* HfZrAg in P4/mmm, (110) facet, 9.0 Å film: DFT (LDA) (remark: doubtful: it includes the strain energy of another functional's geometry) γ$_{surf}$ 2.2 J/m2
* La2Rh3ZnP4 in P-4m2, In substituting for Zn, 1 in 4: DFT-r2SCAN lattice parameter along the a axis 4.230 Å, c-axis lattice parameter 9.764 Å, average distance from the impurity site to the 4 nearest atoms 2.651 Å, atomic volume change ΔΩ/Ω$_0$ 1.218 %
* Al3Ga3S6TeSe2 in Cm: DFT-PBEsol V/N 23 Å³ per atom
* ScAlTa2O8 in Cmmm, (010) surface, 10.1 Å film: DFT-PBEsol ionisation energy 7.0 eV
* Mg$_3$TiRh$_4$ in R$\bar{3}$m, (10$\bar{1}$0) facet, 5.0 Å film: DFT-HSE06 vacuum work function 3.8 eV
* NaCdAs in F-43m: HISS theoretical electronic band gap 0.5 eV
* ScNiAl in P$\bar{6}$2m, (10$\bar{1}$0) facet, 11.8 Å film: DFT-HSE06 (remark: doubtful: it includes the strain energy of another functional's geometry) γ$_{surf}$ 1.9 J/m2
* KAuTe in P6$_3$/mmc: DFT-HSE06 ΔE$_f$ -0.7 eV atom⁻¹
* Cs$_3$H$_2$F in Immm, (001) facet, 19.6 Å film: BLYP ionisation energy 2.5 eV
* fergusonite GdNbO$_4$, (110) facet, 4.8 Å film: HSEsol (remark: doubtful: it includes the strain energy of another functional's geometry) γ$_{surf}$ 1.2 J/m2
* La$_6$In$_2$Al in P31m, neutral vacancy on the In sublattice (VIn), 27-atom cell: DFT-PBEsol average outward displacement of the defect's nearest neighbors -0.050 Å, largest atomic shift in the host crystal 0.627 Å
* Co2NiCuAl4 in Pmm2, Ir substituting for Co (site 1 of 2), 1 in 8: DFT-PBEsol D(E) averaged from about 0.4 eV below to about 0.4 eV above E$_F$ 0.404 states/eV per atom
* Ba$_3$Ti$_2$MnO$_9$ in P$\bar{3}$m1, neutral vacancy on the Ti sublattice (VTi), 30-atom cell: r2SCAN+rVV10 (remark: doubtful: the moment doesn't fit the electron count, so bands are partly filled on this k-mesh) total spin moment per cell 6.367 Bohr magnetons, maximum local spin moment 2.549 Bohr magnetons
* BaSr$_2$CaSb$_2$O in I4mm: MACE-MPA-0 (machine-learned potential) lowest optical phonon frequency at Γ (imaginary shown as negative) 50.40 cm^-1
* Hg2Zn3Cd5S4Se6 in Cm: DFT-PBEsol (remark: doubtful: the gap is so narrow that the bands may be inverted) m$_h$* (harmonic average over directions) 0.130 m_e
* Ca$_2$NH in Fd$\bar{3}$m, neutral interstitial H (H$_\text{i}$), 32-atom cell: PBEsol0 (remark: doubtful: the k-mesh, or the interpolation on it, may be too coarse) theoretical largest energy gap near the Fermi level 2.443 eV
* Nb$_3$MnSe$_6$ in P6$_3$22, Ti incorporated on the Nb sublattice (TiNb) (site 2 of 2), 1 in 12: DFT-PBEsol D(E) averaged from about 0.4 eV below to about 0.4 eV above E$_F$ 0.430 states/eV per atom, total spin moment per cell 15.72 Bohr magnetons, maximum local spin moment 3.739 Bohr magnetons
* InSb$_5$Se$_4$Te$_5$ in Cm: HSE06+D3 theoretical electronic band gap 0.5 eV
* GaSiTe$_4$ in I$\bar{4}$, Zn incorporated on the Ga sublattice (ZnGa), 1 in 8: DFT-HSE06 (remark: doubtful: the cells may differ in a second way, such as a distortion that only some of them made, so their differences needn't come from the stated change) substitution energy E$_{sub}$ 0.5 eV
* CrCo$_5$ in Amm2, (010) facet, 3.7 Å film: DFT-PBEsol (remark: doubtful) D(E) averaged from about 0.2 eV below to about 0.2 eV above E$_F$ 1.401 states/eV per atom, spin polarisation near the Fermi level -53.04 %, maximum local spin moment 1.904 Bohr magnetons
* 4H hexagonal Ag, substitutional Mg dopant (MgAg) (site 1 of 2), 1 in 48: DFT (LDA) (remark: doubtful: it includes the strain energy of another functional's geometry) substitution energy E$_{sub}$ -0.7 eV
* ordered Ga$_{0.125}$Al$_{0.875}$P$_{0.5}$As$_{0.5}$ in P1, neutral As antisite on the P site (AsP) (site 3 of 4), 32-atom cell, from the pure elements: DFT-PBEsol E$_{form}$ 0.3 eV
* MgInVCl$_6$ in P312, (11$\bar{2}$0) facet, 9.5 Å film: DFT-HSE06 theoretical electronic band gap 2.4 eV
* Bi$_3$InSe$_6$ in Cmc2$_1$: r2SCAN+D3(BJ)-ATM (remark: doubtful) m$_e$* 0.31 m_e